rhombohedral ZnRh3La2 (R-3m) by HSE06 => DOS within ~0.4 eV of EF 0.346 states/eV per atom
Sr3Mg3Ga8 (C2/m), neutral Mg-on-Sr antisite (site 1 of 2), 28-atom cell by LDA => DOS within ~0.4 eV of EF 0.331 states/eV per atom
δ-chromium, magnesium on a lattice site (12-fold site), dopant: Mg, 3.12% by LDA => DOS within ~0.4 eV of EF 0.888 states/eV per atom
trigonal MoW5N6 (P3m1) by r²SCAN+SOC => DOS within ~0.4 eV of EF 0.634 states/eV per atom
tetragonal Hf5Te4 (I4/m), iridium atom occupying a hafnium lattice site (13-fold site), 1/15 substitution by HSE06 => DOS within ~0.4 eV of EF 0.461 states/eV per atom
triclinic Ni6Pt3CuCo4 (P1) by r²SCAN => DOS within ~0.4 eV of EF 0.895 states/eV per atom, spin polarisation near the Fermi level -68.17 %, largest local spin magnetic moment μ_spin 2.107 μ_B, mixing energy relative to Co2Pt2Ni3 and Co2Cu2Ni3 in the C2/m structure 1.376 meV atom⁻¹
orthorhombic Zr3B4 (Immm), neutral zirconium vacancy defect (12-fold site), 35-atom simulation cell by PBEsol => DOS within ~0.4 eV of EF 0.505 states/eV per atom
hexagonal AlPtHf (P-62m) by rMGGAC (remark: doubtful: the cells may differ in a second way, such as a distortion that only some of them made, so their differences needn't come from the stated change) => DOS within ~0.4 eV of EF 0.292 states/eV per atom
hexagonal Cu7Ni2 (P-62m), palladium atom occupying a copper lattice site (13-fold site), dopant: Pd, 7.14% by r²SCAN => DOS within ~0.4 eV of EF 0.645 states/eV per atom
Si5C (P2/m), Ga substituting for Si (site 3 of 5), 1 in 20 by HISS => DOS within ~0.4 eV of EF 0.083 states/eV per atom
trigonal CuNb2CS2 (P3m1), tungsten atom occupying a niobium lattice site (3-fold site), 1/8 substitution by HSE06 => DOS within ~0.4 eV of EF 0.208 states/eV per atom
tetragonal TiCuAg2S4 (I-42m), neutral titanium vacancy defect, 40-atom simulation cell by WC (remark: doubtful: the average over energy may be far from the value at the Fermi level itself, and can even change the other way) => DOS within ~0.4 eV of EF 0.586 states/eV per atom